Compound	Space group	Method	Lowest optical-branch frequency at the BZ center (negative for an imaginary mode) [cm⁻¹]
AlB2-type MgB2	P6/mmm, hexagonal	PBEsol	338.9